DFT-PBE gives In2AlBP4 [Cm] (remark: doubtful: it includes the strain energy of another functional's geometry) a formation energy from the elements of -0.1 eV atom⁻¹.